Calculated properties

Q: What does r²SCAN+rVV10 give for HfO2 with the monoclinic P21/c structure, Lu acceptors on 6.25% of the cation sublattice, O-site vacancies (1.56%) providing charge compensation (polar-phase (111) in-plane lattice, ε∥ = +2%, this phase in its lowest-energy epitaxial orientation, single quasirandom Hf30Lu2O63 supercell)?
A: The Born effective charge Z* of Lu (average) is 3.83 e, the Born effective charge Z* of Hf (average) is 5.13 e and the Born effective charge Z* of O (average) is -2.56 e.